Calculated properties

At the PBEsol level, NdNiPdAl3 in P63/mmc shows a magnetic moment of 0.57 μB/atom. According to PBE+U, Rb2Mn8O17 in No. 12 has a magnetic moment of 0.89 μB/atom.